First-principles data

Task: estimate the r2SCAN result for an O atom (bonded to 1 In, 1 Ga and 2 Zn; 3.43 Å from the defect) at an O vacancy holding two H (charge +2; as one H on metal and a hydroxyl; the missing O was bonded to 3 In and 1 Ga; nearest metals In at 2.1 Å, In at 2.2 Å, Ga at 2.3 Å, In at 2.4 Å and Ga at 3.4 Å) in amorphous form of InGaZnO4 (remark: such values missed their lab check; a learned potential made the glass).
Answer: quadrupole coupling C_Q of ¹⁷O -2.59 MHz and field-gradient asymmetry η 0.88

Q: What does scalar-relativistic MP2 give for the N + Xe system (two neutral atoms in free space) (lowest electronic state found, relative to the separated-atom limit) (remark: not checked against measurements)?
A: The interaction energy (0.5 Å apart) is 790.7 eV, the interaction energy (0.6 Å apart) is 453.5 eV, the interaction energy (0.7 Å apart) is 277.0 eV, the interaction energy (0.8 Å apart) is 177.6 eV, the interaction energy (0.9 Å apart) is 116.3 eV and the interaction energy (1 Å apart) is 74.35 eV.

Q: What does r2SCAN+rVV10 give for the etch step (*Ge)SiF3 + *Ge-F → *Ge + *Ge + SiF4(g) (SiF4 leaving, with a neighbour's F; once the site has reacted with 2 F2; Ge in place of two of the site's Si neighbours) on Si(100)-(2×1), with one F on each dimer atom (1.18 nm² cell) (remark: this method missed its lab check on desorption)?
A: The reaction energy (to the separated products) is -0.09 eV and the desorption energy of the gaseous product is 0.42 eV.

Task: estimate the a collision-limit estimate on PBE0-D3(BJ) result for the gas-phase reaction Ti(OMe)3(OtBu) → Ti(OMe)3 + OtBu (remark: not checked against measurements).
Answer: log10 of an upper bound on the high-pressure rate constant in s⁻¹ (200 °C) -21.3, log10 of an upper bound on the high-pressure rate constant in s⁻¹ (300 °C) -13.9 and log10 of an upper bound on the high-pressure rate constant in s⁻¹ (400 °C) -8.6

Task: estimate the HSE06+rVV10 on r2SCAN+rVV10 geometries result for one Ag atom on free-standing monolayer h-BN with a 21.8° tilt boundary of pentagons and heptagons, with N-N bonds (remark: not checked against measurements).
Answer: barrier to pass through the sheet from where it lands (from above) 5.45 eV and barrier to pass through the sheet from where it lands (from below) 5.42 eV

Task: estimate the transition-state theory on optB88-vdW//r2SCAN+rVV10 result for the reaction MoCp2H2 → MoH2(C5H5)* + C5H5* (MoCp2H2 = bis(cyclopentadienyl)dihydridomolybdenum) on clean (001) surface of C54-TiSi2 (10 Pa gas pressure, 1.57 nm² cell) (remark: r2SCAN+rVV10 missed its lab check on sticking probabilities; a higher saddle may lie on the way; other bonds change too; the adsorbed molecule has a nearly broken bond; the slab has a lower form; with estimated vibrations).
Answer: log10 of the net rate per site in s⁻¹, ignoring competing reactions (150 °C) 2.9, log10 of the net rate per site in s⁻¹, ignoring competing reactions (250 °C) 4.1, log10 of the net rate per site in s⁻¹, ignoring competing reactions (350 °C) 4.1 and log10 of the net rate per site in s⁻¹, ignoring competing reactions (450 °C) 4.1

Task: estimate the transition-state theory on rev-vdW-DF2//r2SCAN+rVV10 result for the reaction O-H* + HfCp(NMe2)3 → O-Hf(C5H5)(NMe2)2* + HNMe2 (HfCp(NMe2)3 = (cyclopentadienyl)tris(dimethylamido)hafnium) at a full inhibitor layer of CF3COOH (bound by CF3COOH + OH* → C2O2F3* + H2O; 4.2 per nm²) on amorphous HfO2 with 6.7 OH per nm² (1.19 nm² cell, gas at 10 Pa) (remark: not checked against measurements; a surface atom is drawn up, over an unknown barrier; an unconfirmed saddle; one patch of a glass that a learned potential made; with estimated vibrations).
Answer: log10 of the reverse rate constant in s⁻¹ (250 °C) 5.9

Task: estimate the RPBE result for interstitial N at the coincidence interface of tetragonal MoSi2(110) with N-terminated WC-type TaN(0001) (0.71 nm² of interface per solute atom, surface cell ratio 4:9, relative rotation 0.1°, residual TaN strain 2.8% / 2.5%) (remark: the same calculation in r2SCAN missed its lab check; an idealized interface, with no sites tried inside the TaN; the fracture surfaces are metastable).
Answer: Rice-Wang change in the work of separation per solute atom (negative if embrittling) (solute on the TaN fracture surface) 1.31 eV

Q: What does ωB97M-V//r2SCAN+rVV10 give for the ligand transfer F* + Si(CH3)4 → CH3* + SiF(CH3)3, which hands CH3 to a top Al atom (originally bonded to 6 F) on 6-coordinate surface site on α-AlF3(01-12) (in-plane supercell area: 1.92 nm2) (remark: not checked against measurements)?
A: The adsorption energy before reaction (negative if bound) is -0.89 eV, the reaction energy (from the separated reactants to the adsorbed products, before desorption) is 0.13 eV and the reaction energy (from the separated reactants to the separated products, in the surface's lowest form found) is 0.42 eV.

Task: estimate the transition-state theory on optB88-vdW//r2SCAN+rVV10 (no better than guessing on published processes) result for the initial uptake of dicarbonyl(methylcyclopentadienyl)(nitrosyl)molybdenum with no inhibitor on Cu2O(100) with 5.6 bridging OH per nm² (a model of copper's native oxide) versus amorphous SiO2 with 4.1 OH per nm² (precursor at 10 Pa) (remark: r2SCAN+rVV10 missed its lab check on sticking probabilities; first steps on ideal surfaces, not a film's selectivity; one patch of a glass that a learned potential made; the limits are for a further step that takes 1 s or no time; the slab has a lower form; this approach missed its lab check on selectivity).
Answer: lower limit of log10 of the uptake rate on oxidised Cu over that on SiO2 (150 °C) -9.2 and upper limit of log10 of the uptake rate on oxidised Cu over that on SiO2 (150 °C) 1.9

Task: estimate the LDA result for polar orthorhombic (Pca21) HfO2 with Al on 6.25% of the cation sites and compensating vacancies on 1.56% of the O sites ((111) film at -2% biaxial strain, one quasi-random Hf30Al2O63 cell, uniform polarization reversal through the tetragonal structure) (remark: not checked against measurements; the polar phase is strongly distorted; the tetragonal structure is distorted).
Answer: switching barrier 42.3 meV per formula unit, energy of the reversed state relative to the start, with the dopants left in place 34.0 meV per formula unit and spontaneous polarization (half the charge switched along c) 42.4 μC/cm²

Q: What does LAK on r2SCAN geometries give for an O atom (bonded to 1 In and 3 Zn; 2.68 Å from the defect) at interstitial H (charge +1; as a hydroxyl; nearest metals Zn at 2.4 Å, Zn at 2.5 Å, Zn at 2.6 Å, Zn at 2.6 Å and Zn at 2.7 Å) in amorphous InZnO_x (In/Zn = 1/5) (remark: such values missed their lab check; a learned potential made the glass; includes a lasting rearrangement of the glass)?
A: The quadrupole coupling C_Q of ¹⁷O is 4.14 MHz.

Task: estimate the r2SCAN-D4//ωB97X-D3(BJ) result for the gas-phase dissociative electron attachment e⁻ + InMe(dmp) → InMe + dmp⁻ (dmp: 3-dimethylaminopropyl) (remark: not checked against measurements).
Answer: thermochemical threshold energy at 0 K 1.62 eV

Q: What does rev-vdW-DF2//r2SCAN+rVV10 give for the reaction Hf* + 4 F* + Zn(C2H5)2(g) → Hf vacancy + HfF3(C2H5)(g) + ZnF(C2H5)(g) at a top Hf atom (originally bonded to 6 F) on (100) facet of HfF4 (in-plane supercell area: 1.52 nm2) (remark: r2SCAN+rVV10 missed its lab check on which materials etch)?
A: The overall reaction energy per atom removed is 3.70 eV.

Task: estimate the rev-vdW-DF2//r2SCAN+rVV10 result for the reaction Ru(tmm)(CO)3 → Ru(tmm)(CO)2* + CO (Ru(tmm)(CO)3 = tricarbonyl(trimethylenemethane)ruthenium) at a full inhibitor layer of acetic acid (bound by AcOH + OH* → C2H3O2* + H2O; 3.4 per nm²), less one molecule per cell, on amorphous WO3 surface bearing 4.1 OH groups per square nanometer, a model of the native oxide on W metal (1.46 nm² periodic slab model) (remark: not checked against measurements; one patch of a glass that a learned potential made; the separated products may be too high).
Answer: reaction energy (from the separated reactants to the separated products) 0.98 eV

Task: estimate the RPBE on r2SCAN+rVV10 geometries result for a shorted capacitor of tetragonal (P4mm) PbTiO3 (001) between Pt(001) electrodes (17 cation planes thick, ending in PbO, fcc Pt strained to fit the film, abrupt single-domain model, with La in place of all the outermost cations at its top interface, at the bottom electrode) (remark: the same calculation in r2SCAN+rVV10 missed its lab check; carriers spilled into the film in r2SCAN+rVV10, so barriers and fields reflect a pinned band edge, not the interface; a band edge is near the Fermi level in r2SCAN+rVV10, so carriers may spill into the film; includes any change in the interface's bonding).
Answer: change in the electron barrier on polarization switching (pointing away from the electrode minus toward it) 0.17 eV

Task: estimate the harmonic transition-state theory on RPBE//rev-vdW-DF2 result for the reaction Ni(CH2CHCH2)(Cp)* → Ni(Cp)* + CH2CHCH2* on Al/Ni-terminated NiAl(110) precovered with 12.8 Al per nm² (periodic surface cell of 0.94 square nanometres) (remark: DFT didn't follow the whole path; may be too fast, as any rise to the separated fragments isn't counted).
Answer: log10 of the forward rate constant in s⁻¹ (200 °C) 7.2, log10 of the forward rate constant in s⁻¹ (300 °C) 8.3, log10 of the forward rate constant in s⁻¹ (400 °C) 9.0 and log10 of the reaction probability per collision from the gas (300 °C) -9.8

Task: estimate the transition-state theory on r2SCAN+rVV10 result for the reaction [C5H9O2]* + Mo(CO)6 → [C5H9O2]Mo(CO)5* + CO at a full inhibitor layer of pivalic acid (bound by tBuCOOH + OH* → C5H9O2* + H2O; 2.8 per nm²) on non-crystalline SiO2 with 4.1 surface OH groups per square nanometer (10 Pa gas pressure, 1.45 nm² cell) (remark: not checked against measurements; one patch of a glass that a learned potential made; the slab has a lower form; with estimated vibrations).
Answer: log10 of the net rate per site in s⁻¹, ignoring competing reactions (150 °C) -11.6, log10 of the net rate per site in s⁻¹, ignoring competing reactions (250 °C) -9.4 and log10 of the net rate per site in s⁻¹, ignoring competing reactions (350 °C) -7.8

Q: What does harmonic transition-state theory on r2SCAN+rVV10//rev-vdW-DF2 give for the reaction Ru(C6H6)(chd)* → Ru(chd)* + C6H6* on Ru(0001) precovered with 1.3 chd per nm² (1.59 nm² cell, chd: 1,3-cyclohexadiene) (remark: the same calculation in rev-vdW-DF2 missed its lab check on clean surfaces' barriers; the search may have missed a lower arrangement of the layer; the path may rise further; only an estimate, as no saddle converged; may be too fast, as any rise to the separated fragments isn't counted)?
A: The log10 of the forward rate constant in s⁻¹ (200 °C) is 4.4, the log10 of the forward rate constant in s⁻¹ (300 °C) is 5.8 and the log10 of the forward rate constant in s⁻¹ (400 °C) is 6.9.

Q: What does r2SCAN-D4//ωB97X-D3(BJ) give for the appearance of F⁺ from gaseous C2F5Br under electron impact (co-products: CF2BrCF2 + 2 e⁻) (parent molecule: bromopentafluoroethane)?
A: The thermochemical threshold energy at 0 K is 22.61 eV.

Q: What does r2SCAN give for an H atom (neighbours Zn at 1.59 Å (which has 3 O), Ga at 1.79 Å (4 O); nearest O at 2.53 and 2.55 Å) at interstitial H (charge -1; as H on metal; nearest metals Zn at 1.6 Å, Ga at 1.8 Å, In at 3.1 Å, Ga at 3.2 Å and Ga at 3.2 Å) in amorphous multicomponent oxide with In, Ga and Zn cations in a mole ratio of 1:2:1 (remark: such values missed their lab check, which had only other elements; a learned potential made the glass; usually not the lowest form at this charge)?
A: The quadrupole coupling C_Q of ²H is 0.070 MHz and the field-gradient asymmetry η is 0.39.

Task: estimate the HSE06 result for an In atom (bonded to 6 O at 2.12 to 2.28 Å; 6.6 Å into the amorphous In3GaZn2O8 from the interface) in a stack of amorphous In3GaZn2O8 capped with amorphous Al2O3 (remark: one small model of the interface).
Answer: intrinsic-atomic-orbital (IAO) charge of In (ground state) 1.17 e

Q: What does r2SCAN+rVV10 give for the etch step *W + *Br → WBr(g) (the W is an adatom, and takes Br from the terrace) on W(110) with 0.9 Br per nm² on its terrace (1.13 nm² cell)?
A: The W-Br distance at the transition state (a bond that the reaction forms) is 2.90 Å, the W-Br distance at the transition state (a bond that the reaction breaks, shortest of 3) is 3.69 Å, the W-Br distance at the transition state (a bond that the reaction breaks, longest of 3) is 6.26 Å and the lower bound on the transition state's imaginary frequency is 60 cm-1.

Q: What does HSE06 on r2SCAN+rVV10 geometries give for the P21/c monoclinic phase of ZrO2 with Ge dopants occupying 25% of cation sites (zero pressure, one Zr24Ge8O64 SQS) (remark: not checked against measurements; the monoclinic phase is strongly distorted)?
A: The calculated band gap (counting any defect levels) is 5.04 eV.

Q: What does LDA give for wurtzite GaN with Sc on 33.3% of the cation sites ((0001) film at +3% biaxial strain, one quasi-random Ga32Sc16N48 cell) (remark: not checked against measurements)?
A: The static permittivity perpendicular to c (at fixed strain) is 11.72 and the static permittivity along c (at fixed strain) is 16.69.

Task: estimate the HSE06 result for an O vacancy near the interface of a SiO2 layer on the polar faces of GaN (a-SiO2/GaN(000-1) N-face, interface 2, 5.9 Å into the a-SiO2, site bonded to 2 Si) (remark: one site in one model; this method missed its lab check).
Answer: isotropic Si-29 hyperfine coupling of the atom with the most spin (charge state +1) -1284.6 MHz

Q: What does B3LYP-D4/C-PCM give for the second transition state in the aqueous cleavage of the Si-F bond of Si(OH)2F-F by acid hydrolysis with H3O⁺ (3 further explicit waters, etchant at 1 mol/L, associative path; at this point: 2 H transfers)?
A: The Si-F distance (bond to the leaving group) is 1.749 Å and the magnitude of the imaginary frequency is 654 cm-1.

Q: What does LAK ΔSCF on r2SCAN geometries give for a Ga atom (with a share of the trapped electrons; neighbours O at 1.87, 1.87 and 1.98 Å; nearest metal In at 2.71 Å; 2.09 Å from the defect) at an O vacancy holding one H (charge -1; as H on metal; the missing O was bonded to 1 Ga and 2 Zn; nearest metals Zn at 2.0 Å, Zn at 2.0 Å, Ga at 2.1 Å, In at 2.6 Å and Ga at 3.3 Å) in amorphous In-Ga-Zn oxide (In:Ga:Zn = 5:1:3) (remark: not checked against measurements; a learned potential made the glass; metals trap two of the electrons, and in HSE06 such forms are almost never as stable as charge +1; without the cell's charged background, about 0.2 eV higher per unit of positive charge)?
A: The core-level Ga 2p binding-energy shift (relative to its element's mean in the defect-free film) is -0.16 eV.

Task: estimate the r2SCAN-D4//ωB97X-D3(BJ) result for the gas-phase dissociative ionization e⁻ + BH2(tBu) → BH2 + tBu⁺ + 2 e⁻ (remark: not checked against measurements).
Answer: thermochemical threshold energy at 0 K 10.47 eV

Task: estimate the ωB97M-V//ωB97X-D3(BJ) result for gaseous IrCp(OH2)⁺ (cation of: aqua(cyclopentadienyl)iridium).
Answer: ground-state spin multiplicity 2

Task: estimate the ωB97X-D3(BJ) result for the transition state for the gas-phase silylation reaction RuCl2(CO)3 + SiH4 → Ru(SiH3)Cl(CO)3 + HCl (reaction path with spin multiplicity 1).
Answer: Ru-Cl distance (breaking bond) 2.45 Å, Ru-Cl Mayer bond order (breaking bond) 0.63, H-Si distance (breaking bond) 1.91 Å, H-Si Mayer bond order (breaking bond) 0.24, Ru-Si distance (forming bond) 2.50 Å and Ru-Si Mayer bond order (forming bond) 0.65

Q: What does r2SCAN-D4//ωB97X-D3(BJ) give for the gas-phase dissociation WF3 → WF2 + F (remark: not checked against measurements; a ground state's spin is unsure)?
A: The bond dissociation energy at 0 K is 5.75 eV.